vacancy on the Ga site near the interface of Al2SiO5 and GaN (0001), 4.1 Å into GaN from interface 2, N-polarity (000-1) face of GaN touching Al2SiO5, 4 bonds to N / HSE06 (remark: one site in one model; this method missed its lab check) / E(0/-1) − E_V, with E_V of GaN: 1.52 eV / thermodynamic transition level (0/-1), energy below the conduction band edge of GaN: 1.69 eV / 0/-1 CTL referenced to the VBM of amorphous Al2SiO5: 2.47 eV / energy from the 0/-1 transition level up to the amorphous Al2SiO5 CBM: 3.24 eV / E(-1/-2) − E_V, with E_V of GaN: 1.92 eV / thermodynamic transition level (-1/-2), energy below the conduction band edge of GaN: 1.29 eV
O vacancy plus H close to the interface between SiO2 and a polar face of GaN, 1.2 Å deep in a-SiO2 on Ga-face GaN (0001), interface 1 / r2SCAN (remark: one site in one model; includes a wider rearrangement of the stack; the same calculation in HSE06 missed its lab check) / E(+1/-1) − E_V, with E_V of GaN: 2.27 eV